* RbIrTaO6 (Imm2): hybrid DFT (HSE06) calculated E_g (direct) 1.41 eV
* nitronium hexafluoroantimonate (Cmmm): hybrid DFT (HSE06) calculated E_g (direct) 6.16 eV